Simulation summary

Q: What does PBEsol ΔSCF on r²SCAN+rVV10 geometries give for a C atom (bonded to H, 2 C and Ru; one of 10 alike) of intact adsorbed RuCp2 on clean α-Al2O3(0001) surface (coverage 0.73 per nm²) (remark: its lab check passed, but had no case like this)?
A: The carbon 1s ionisation energy referred to the adsorbate-free surface's vacuum level after calibration against a single measured line is 290.44 eV.

Q: What does HSE06 ΔSCF on r²SCAN+rVV10 geometries give for a C atom (in a molecule with no bond to the surface; bonded to H, N and 2 C; one of 2 alike) of intact adsorbed SiH3(NiPr2) on α-cristobalite SiO2(101) surface with 4.9 single silanol groups per nm² (coverage 0.61 per nm²) (remark: its lab check passed, but had no case like this)?
A: The carbon 1s ionisation energy referred to the adsorbate-free surface's vacuum level after calibration against a single measured line is 291.49 eV.

Q: What does PBEsol ΔSCF on r²SCAN+rVV10 geometries give for a C atom (bonded to 2 H, N and C; one of 3 alike) of intact adsorbed NEt3 on amorphous HfO2 with 6.7 OH per nm² (coverage 0.84 per nm²) (remark: its lab check passed, but had no case like this; one small patch, and a learned potential made the glass)?
A: The carbon 1s ionisation energy referred to the adsorbate-free surface's vacuum level after calibration against a single measured line is 290.00 eV.

Task: estimate the r²SCAN ΔSCF on r²SCAN+rVV10 geometries result for a C atom (bonded to 2 H and 2 C; one of 2 alike) of intact adsorbed 3-hexyne on Ru(0001) with one fcc-bound H atom per top-layer Ru atom (coverage 0.99 per nm²) (remark: its lab check passed, but had no case like this; at best metastable, as a reacted form is lower; a bond of the surface opens).
Answer: BE(C 1s) relative to the Fermi edge with single-line experimental calibration 284.49 eV